extra hydrogen atom in an interstitial position near the SiO<sub>2</sub>/SiC(1-100) boundary (4H polytype), 2.9 Å into the 4H-SiC from interface 1, bonded to 1 C + 1 Si at charge +1, bonded to 3 Si at charge -1 | HSE06 (remark: one site in one model; a metastable level; this method missed its lab check; includes rebonding) | vertical +1 → 0 trap level referenced to the VBM of 4H-SiC: 3.15 eV | E<sub>rel</sub> (q: +1 → 0, after the vertical transition): 0.67 eV | vertical 0 → +1 trap level referenced to the VBM of 4H-SiC: 1.47 eV | E<sub>rel</sub> (q: 0 → +1, after the vertical transition): 1.00 eV | mass-weighted distortion ΔQ (+1/0): 2.2 amu^½ Å